Calculated properties

Calculations on Cu1 Rb5 Se3 [P6̄2m] (+2% biaxial strain in the (11-20) plane) with r2SCAN yield an average electron effective mass of 0.28 m_e.

With r2SCAN, we obtain for ordered Ga₀.₇₅Al₀.₂₅N [Cm] an average electron effective mass of 0.22 m_e.